| Formula | Case | Functional | Remark | Lower limit of lg(r_TiN(100)/r_SiO₂) at 150 °C | Upper bound of the log10 uptake-rate ratio of TiN(100) to SiO₂ at 150 °C |
|---|---|---|---|---|---|
| pristine TiN(100) against an amorphous SiO₂ surface carrying 4.1 OH groups per nm² | initial uptake of (2,4-dimethylpentadienyl)(ethylcyclopentadienyl)ruthenium after the inhibitor ethanol (100 Pa; a layer with a one-molecule gap in each cell wherever it stays), gas-phase precursor at a pressure of 10 Pa | transition-state theory on r²SCAN+rVV10 (no better than guessing on published processes) | this method missed its lab check on sticking probabilities; first steps on ideal surfaces, not a film's selectivity; one patch of a glass that a learned potential made; the limits are for a further step that takes 1 s or no time; the slab has a lower form; this approach missed its lab check on selectivity; uptake on SiO2 is rough; uptake on TiN(100) is rough | -46.6 | -38.8 |